Simulation summary

Task: estimate the a collision-limit estimate on PBE0-D3(BJ) result for the gas-phase reaction [Y(iBu)3]2 → 2 Y(iBu)3 (remark: not checked against measurements).
Answer: upper limit of log10 k∞ (k∞ in s⁻¹) at 200 °C -1.2, upper limit of log10 k∞ (k∞ in s⁻¹) at 300 °C 2.7 and upper limit of log10 k∞ (k∞ in s⁻¹) at 400 °C 5.4